Calculations on BaSrSc2F10 (C2) with LDA (remark: doubtful) yield a conduction-band effective mass of 5.55 mₑ.
With r²SCAN+D3(BJ)-ATM, we obtain for C8H5ClN4 (P-1, triclinic) (at 4.5 GPa) a conduction-band effective mass of 1.18 mₑ.
With r2SCAN, we obtain for In4Ga2P5As (P3m1, trigonal) a conduction-band effective mass of 0.08 mₑ.
Calculations on Ga4SiC4 (P63mc) (+0.75% biaxial strain in the (0001) plane) with PBEsol yield a conduction-band effective mass of 0.27 mₑ.
With MS0, we obtain for SiGeC2 (P3m1, trigonal) (at 8 GPa) a conduction-band effective mass of 0.39 mₑ.
With r2SCAN, we obtain for Sr3SnH2 (Cmcm, orthorhombic) a conduction-band effective mass of 0.24 mₑ.
Calculations on C10H6S2 (P-1, triclinic) with SCC-DFTB+LJ (tight binding) (remark: doubtful) yield a conduction-band effective mass of 7.24 mₑ.
With PBEsol, we obtain for BaLaNiSbO6 (Cm, monoclinic) (lattice fixed to that of BaLaNiBiO6) (remark: doubtful) a conduction-band effective mass of 2.09 mₑ.